Crystal	Space group	Method	Remark	Formation energy [eV per atom]
AlAu₆Pd₂	C2/m, no. 12	PET-OMat-S (machine-learned potential)	-	-0.25
TaPt2Se3Te3	Cm	HSE06	doubtful: it includes the strain energy of another functional's geometry	-0.46
FeIr₃Rh₁₂	P4/mmm, no. 123	PBEsol	-	-0.01
In₃PdSc₄	P4/mmm, no. 123	PET-OMAD-S (machine-learned potential)	-	-0.60
AlCuW	P3₁12, no. 151	r2SCAN-L	doubtful: it includes the strain energy of another functional's geometry	0.20
MoO₆Y₃	R3̄, no. 148	r2SCAN	-	-3.34
CuNi₂Sn₄	R3̄m, no. 166	PBEsol	-	-0.21
Fe₂Hf₄PdPtSb₄	I4̄, no. 82	LDA	-	-0.73
Hg₃S₂Se	Cc, no. 9	r2SCAN+D3(BJ)-ATM	-	-0.26
V2W7	P-3m1	optB88-vdW	doubtful: it includes the strain energy of another functional's geometry	-0.09
BaCa₄P₂Sb₂Sr	I4mm, no. 107	PBEsol	-	-1.01
Cd₄S₅Sn	I4/mmm, no. 139	r2SCAN+SOC	doubtful: it includes the strain energy of another functional's geometry	-0.66
MgHgS2	Pmn21	mBEEF	-	-0.89
AuInPd₂Sn₂	P3̄m1, no. 164	optPBE-vdW	doubtful: it includes the strain energy of another functional's geometry	-0.24
AuCa₄N₂Sn	Amm2, no. 38	PET-MAD-S 1.6 (machine-learned potential)	-	-0.89
Au₂MgMn	Fm3̄m, no. 225	r2SCAN	-	-0.46
Ag₂SeTe₃Y₂	P3̄m1, no. 164	MACE-MPA-0 (machine-learned potential)	-	-0.99
In₅Pt	I4/mcm, no. 140	PET-MAD-S 1.6 (machine-learned potential)	-	-0.27
BiCuSr	P6₃/mmc, no. 194	GAM	doubtful: it includes the strain energy of another functional's geometry	-0.16
LaYZn2In2	P-3m1	PET-MAD-S 1.6 (machine-learned potential)	-	-0.60
B₃C₅Hf₈	I4/mmm, no. 139	r2SCAN	-	-0.89
OS₅W₂	I4/mmm, no. 139	SOGGA	-	-0.30
AgAlHg₂Se₄	I4̄2m, no. 121	HSE06	-	-0.54
ZnCdSn2As4	I-4	r2SCAN	-	-0.23